First-principles data

| compound | system | theory | remark | result |
|---|---|---|---|---|
| aqueous-phase oxidation of the Si-Si bond of SiH(OSiH3)2-SiH3 (Si native-oxide cluster model) by H2O2 + HCl | 3 extra explicit H2O, preassociated etchant at 1 mol/L, concerted oxidation | PBE0-D3(BJ)/SMD//B3LYP-D4 | this method missed its lab check | Gibbs free energy of activation ΔG‡ at 25 °C for the greatest climb from the reactants or any previously reached minimum 108.0 kJ/mol; log10 of the reaction rate per bond in 1/s from the Eyring equation at 25 °C with the preassociated etchant complex at 1 M -6.1 |
| the aqueous cleavage of the W-O bond of WO2(OH)-OWO2OH (a cluster model of WO3) by HF2⁻ | 1 further explicit water, etchant at 1 mol/L, an alternative to the lowest path found, direct path with no adduct | LC-ωPBE-D3(BJ)/SMD//B3LYP-D4 | this method missed its lab check; the metal has fewer neighbors than in many solids, so may react far more easily than its film; the metal may hold too few waters; with so few waters the barrier may be far off; ωB97M-V's barriers on metals are below measured ones; forms with a further bridge, which can be much lower, were left out | Gibbs free energy of activation ΔG‡ at 25 °C for the greatest climb from the reactants or any previously reached minimum 12.4 kJ/mol |
| aqueous oxidation of the Si-H bond of Si-H on the dimer of a nine-atom cage cut from Si(100) and capped with H (a cluster model of silicon) by H2O2 with HF | 3 extra explicit H2O, preassociated etchant at 1 mol/L, concerted oxidation | ωB97M-V/SMD//B3LYP-D4 | this method missed its lab check | Gibbs free energy of activation ΔG‡ at 25 °C for the greatest climb from the reactants or any previously reached minimum 138.9 kJ/mol; log10 of the reaction rate per bond in 1/s from the Eyring equation at 25 °C with the preassociated etchant complex at 1 M -11.5 |
| Si-O bond breaking by HF(aq) in SiO2 modeled as a SiF3-OSi(OH)3 cluster | microsolvated by 2 extra waters, 1 mol/L etchant, associative route, not the most favorable path found | r2SCAN-D4/SMD//B3LYP-D4 | this method missed its lab check | Gibbs free energy of activation ΔG‡ at 25 °C for the greatest climb from the reactants or any previously reached minimum 40.3 kJ/mol |